hydroxylated monoclinic HfO2(-111) surface (2.3 terminal OH/nm², 2.3 bridging OH/nm²), surface Hf atom (bonded to 6 O, and to Cl of the adsorbate; 1.9 Å below the adsorbate-free surface's top heavy atom; one of 2 alike) beside the adsorbed product of the step O-H* + Si2Cl6 → O-Si(SiCl3)Cl2* + HCl (SiCl3 = trichlorosilyl), adsorbed at an areal density of 0.76/nm² by HSE06 ΔSCF on r2SCAN+rVV10 geometries (remark: its lab check passed, but had no case like this; its calibration, in a metal, may not carry over; the product may have lower forms; less sure, as electrons probably drifted into a level that the hole pulls down; less sure for a transition metal in a compound) -> Hf 4f7/2 core-level binding energy (CLBE, from the surface's pre-adsorption vacuum level, aligned to one measured peak) 21.50 eV